| Formula | Space group | Theory | Remark | Result |
|---|---|---|---|---|
| FePb2 | P42/mnm | DFT-HSE06 | not the ground state | energy of formation 0.39 eV/atom |
| tetragonal SnGeTe2 | P4/mmm | DFT (LDA) | doubtful: the cell and its end members may not have kept one structure | energy of mixing from SnTe and GeTe in the Fm-3m structure 28.96 meV/atom |